According to PBEsol, NaHfZrTe3 (R3m, #160) has a ρ(300 K) for 8 nm × 8 nm wire of 70.6 μΩ·cm.